Computed values

With DFT (r2SCAN), we obtain for a neutral Al vacancy in Al2AsSb (space group R-3m) (28-atom cell) a density of states within about 0.4 eV of the Fermi energy of 0.302 states/eV per atom.